| formula | system | functional | remark | result |
|---|---|---|---|---|
| clean cubic TaN(100) in a distorted geometry | surface Ta atom (bonded to 5 N and H, and to C of the adsorbate; 0.6 Å below the adsorbate-free surface's top heavy atom) beside intact adsorbed GaEt3, 0.65 nm⁻² coverage | PBEsol ΔSCF on r2SCAN+rVV10 geometries | its lab check passed, but had no case like this; the thin slab distorts; the surface is metastable, as it has a lower form; the slab is probably too thin, so it may be 0.4 eV off; its calibration, in a metal, may not carry over | binding energy of the Ta 4f7/2 photoemission line (zero at the Fermi level, calibrated using one measured line) 23.78 eV |
| adsorbate-free Ta (110) facet | surface Ta atom (bonded to 10 Ta, and to Cl of the adsorbate; 0.1 Å above the adsorbate-free surface's top heavy atom; one of 6 alike) beside the adsorbed product of the step TiCl3* → TiCl2* + Cl* (earlier: TiCl4 dissociates at its bond to Cl), 0.81 nm⁻² coverage | PBEsol ΔSCF on r2SCAN+rVV10 geometries | its lab check passed, but had no case like this; may be in another magnetic state; the product may have lower forms | binding energy of the Ta 4f7/2 photoemission line (zero at the Fermi level, calibrated using one measured line) 22.06 eV; tantalum 4f7/2 core-electron binding energy shift (ΔCEBE) from the same level in the substrate 0.49 eV |